At the PBEsol on HSE06 geometries level, the V(Si)-Mg(Si) complex in 4H-CSi (4H, q = +1, S = 3/2, Si(k)–Si(k) sites, approx. C1 symmetry) (remark: a state with opposed spins is lower; the ground state is unsure) shows a combined contribution of all carbon atoms to the net spin magnetisation of 2.71 electrons, a combined contribution of all magnesium atoms to the net spin magnetisation of 0.05 electrons and a combined contribution of all silicon atoms to the net spin magnetisation of 0.25 electrons.

According to DD-PBE0 on HSE06 geometries, the H(i)-V(C) complex in diamond (C) (charge q = -1, electron spin 1, symmetry ≈ C_3v) has a combined contribution of all carbon atoms to the net spin magnetisation of 1.91 electrons and a combined contribution of all hydrogen atoms to the net spin magnetisation of 0.09 electrons.

According to HSE06, the Ge(Si)-C(O) complex in alpha-quartz O2Si (P3221) (Q = 0, S = 1, ~C1) has a combined contribution of all carbon atoms to the net spin magnetisation of 1.73 electrons, a combined contribution of all germanium atoms to the net spin magnetisation of 0.04 electrons, a combined contribution of all oxygen atoms to the net spin magnetisation of 0.19 electrons and a combined contribution of all silicon atoms to the net spin magnetisation of 0.05 electrons.

At the PBEsol on HSE06 geometries level, C on N's site next to interstitial H in Si2N2O (Cmc21) (charge -1, spin 1/2, about C1 symmetry) (remark: this charge is never the stable one) shows a combined contribution of all carbon atoms to the net spin magnetisation of 0.32 electrons, a combined contribution of all hydrogen atoms to the net spin magnetisation of 0.35 electrons, a combined contribution of all nitrogen atoms to the net spin magnetisation of 0.10 electrons, a combined contribution of all oxygen atoms to the net spin magnetisation of 0.09 electrons and a combined contribution of all silicon atoms to the net spin magnetisation of 0.14 electrons.

According to HSE06, the point defect C(Si) in β-N4Si3 (q = +1, S = 1/2, approximate Cs symmetry) has a combined contribution of all carbon atoms to the net spin magnetisation of 0.00 electrons, a combined contribution of all nitrogen atoms to the net spin magnetisation of 0.98 electrons and a combined contribution of all silicon atoms to the net spin magnetisation of 0.02 electrons.

At the r2SCAN on HSE06 geometries level, S on Si's site next to interstitial C in diamond cubic Si (Fd-3m) (charge +1, spin 1/2, about Cs symmetry) shows a combined contribution of all carbon atoms to the net spin magnetisation of 0.42 electrons, a combined contribution of all sulfur atoms to the net spin magnetisation of 0.01 electrons and a combined contribution of all silicon atoms to the net spin magnetisation of 0.57 electrons.